Computed values

At the DFT (r2SCAN) level, an In atom (neighbours O at 2.05, 2.06, 2.12, 2.27 and 2.33 Å; nearest metal In at 3.28 Å; 6.58 Å from the defect) at an O vacancy holding one H (charge 0; as H on metal; the missing O was bonded to 2 In and 1 Zn; nearest metals In at 2.0 Å, Zn at 2.1 Å, In at 2.6 Å, Ga at 3.2 Å and Ga at 3.3 Å) in non-crystalline InGaZnO4 formed by cooling at 270 kelvin per picosecond (remark: a learned potential made the glass; it may ionize in a larger cell; this form is never the stable one in HSE06) shows a net s spin on the atom (in its PAW sphere) of 0.010 electrons, a net p spin on the atom (in its PAW sphere) of 0.003 electrons and a net d spin on the atom (in its PAW sphere) of 0.000 electrons.